Simulation summary

According to GGA-PBEsol, the trigonal AgAuCuSn(11-20) surface [P3m1] (thickness t = 8.4 Å) has a mean NN distance of 2.568 Å, a distance between the top and bottom atomic planes of the slab of 6.368 Å and a min. internuclear distance of 2.521 Å.

At the PET-MAD-S 1.6 (machine-learned potential) level, a neutral Sn vacancy (site 2 of 4) in Sn2Ge5 [P1] (28-atom cell, Sn-rich) shows an energy of formation of 2.4 eV.

At the GGA-PBEsol level, tetragonal LaBiO4 [I41/a] shows a mh* (harmonic average over directions) of 2.890 m_0.

At the GGA-PBEsol level, the orthorhombic Fe5Ir(010) surface [Cmmm] (thickness t = 17.3 Å) shows an E_vac − EF of 3.9 eV.

At the WC level, Se substituting for I in Cs2ScTlI6 [R-3] (1 in 18) (remark: doubtful: it includes the strain energy of another functional's geometry) shows a substitution energy E_sub of 1.6 eV.

At the r²SCAN level, the tetragonal Fe4CoPdNi2(100) surface [I4mm] (thickness t = 9.0 Å) shows a density of states within about 0.2 eV of the Fermi energy of 0.728 states/eV per atom, a spin polarisation in the vicinity of the Fermi level of -58.89 % and a maximum site-projected spin moment of 3.278 μB.

According to DD-PBE0, a neutral vacancy on the Te sublattice (V_{Te}) (site 1 of 5) in monoclinic ordered Cd0.8Zn0.2Te [Cm] (30-atom supercell) has a calculated largest gap near EF of 1.878 eV and a calculated occupied-unoccupied gap of 1.878 eV. In experiments on Cd0.8Zn0.2Te (alloy, F-43m), the optical gap is 1.57 eV (300 K, transmission cut-on energy, optical transmission).

According to r²SCAN, substitutional Cd on the Cu site (Cd_{Cu}) in orthorhombic Cu2MnZrS4 [Fmm2] (on 1 of 8 sublattice sites) has a total spin magnetic moment of the cell of 1.001 μB and a maximum site-projected spin moment of 4.194 μB.